At the r2SCAN on HSE06 geometries level, substitutional Na on the Mg site adjacent to substitutional Na on the Mg site in MgO (charge 0, spin 1, about D2h symmetry, nucleus: Na with 6 O at 2.20 to 2.30 Å, part of the defect, 2.3 Å from the atom with the most spin, mean of 2 alike) (remark: HSE06, which gave the structure, may spread the hole too far) shows an e²qQ/h for ²³Na of -2.58 MHz and a spin density integrated over the atom's Voronoi cell of 0.006 electrons.